Computed values

Formula  Space group  Method  Result
Ba₂Zn₃As₂O₂  I4/mmm  r²SCAN  computed minimum vertical band gap 0.693 eV
gallium aluminum oxide (GaAlO₃)  R3c  PET-OMat-S+D3(BJ) (machine-learned potential)  volume per atom 9.2 A^3/atom